Compound, Symmetry, System, Functional, Result
Ta4Se3S5, Cm, -, HSE06+D3(BJ), density of states N(E) averaged over approximately EF ± 0.4 eV 0.347 states/eV per atom; excess enthalpy over a mechanical mixture of R-3m TaSe2 and R-3m TaS2 0.859 meV per atom
RbK2TlCl4, P2/m, "Se at the Cl position (next to 3 K, 1 Rb and 2 Tl), on 1 of 16 sublattice sites", HSE, a 7.939 Å; cell length b 4.558 Å; lattice parameter c 7.969 Å; mean dopant–neighbour distance over the 6 closest atoms 3.291 Å; lattice volume change on a per-atom basis 0.575 %
(010) Zr3Ti2N5 surface, Immm, film thickness 8.9 Å, r²SCAN, density of states N(E) averaged over approximately EF ± 0.2 eV 0.478 states/eV per atom
BiSb3Te6, Imm2, -, r²SCAN, a 4.419 Å; cell length b 6.371 Å; lattice parameter c 23.06 Å; theoretical density 6.853 g cm⁻³; average nearest-neighbor distance 3.083 Å; shortest nearest-neighbor distance 3.004 Å